Calculated properties

We ran r²SCAN+rVV10 on Rb2MgSnSe4 (space group I-42m) and found that its conduction-band effective mass is 0.41 m0. When Ba(BF4)F (space group Amm2) is calculated with r2SCAN, the conduction-band effective mass is 0.58 m0. We ran r²SCAN+rVV10 on C18H20MnN4O6S2 (space group P-1) and found that its conduction-band effective mass is 5.00 m0. We ran r²SCAN+rVV10 on scandium sesquiselenide (space group R-3m) and found that its conduction-band effective mass is 0.71 m0. When Rb3SnS3 (space group C2/m) is calculated with r²SCAN+rVV10, the conduction-band effective mass is 0.98 m0. We ran r2SCAN on K2B12F12·4H2O (space group P-1) and found that its conduction-band effective mass is 0.81 m0. When MnInCrO4 (space group Imma) is calculated with r²SCAN+U, the conduction-band effective mass is 0.37 m0. We ran r2SCAN on LGS (space group P3) and found that its conduction-band effective mass is 0.45 m0. When Na2InNpCl8 (space group P-1) is calculated with r²SCAN+rVV10, the conduction-band effective mass is 0.72 m0. We ran r2SCAN on NaClF6 (space group C2/m) and found that its conduction-band effective mass is 4.80 m0. We ran r²SCAN+rVV10 on C4H13Na5O16P2 (space group C2/c) and found that its conduction-band effective mass is 3.60 m0. When YMnCrO5 (space group P21/c) is calculated with r²SCAN+U, the conduction-band effective mass is 8.70 m0. We ran r2SCAN on ErSF (space group P4/nmm) and found that its conduction-band effective mass is 0.38 m0. When K2SrNpTe4 (space group P2/m) is calculated with r²SCAN+rVV10, the conduction-band effective mass is 5.50 m0. We ran r²SCAN+U on MnSnGeO6 (space group P4_2nm) and found that its conduction-band effective mass is 0.82 m0. We ran r2SCAN on AgPdP2O7 (space group C2) and found that its conduction-band effective mass is 2.80 m0. We ran r²SCAN+U on HgCrF5 (space group C2/c) and found that its conduction-band effective mass is 0.71 m0. When C8H14O6 (space group P2_1) is calculated with r²SCAN+rVV10, the conduction-band effective mass is 31.00 m0. We ran r²SCAN+rVV10 on C16H24Cl2N2O4 (space group P-1) and found that its conduction-band effective mass is 20.00 m0. When PON3H6 (space group P2_1/c) is calculated with r²SCAN+rVV10, the conduction-band effective mass is 0.52 m0. We ran r²SCAN+rVV10 on KNa2Bi (space group Fm-3m) and found that its conduction-band effective mass is 0.07 m0. When LiMgBr3 (space group C2/m) is calculated with r²SCAN+rVV10, the conduction-band effective mass is 0.34 m0. We ran r²SCAN+rVV10 on Li4Sc3NpTe8 (space group R-3m) and found that its conduction-band effective mass is 0.48 m0. When NaCa3RhO6 (space group R-3c) is calculated with r2SCAN, the conduction-band effective mass is 7.60 m0.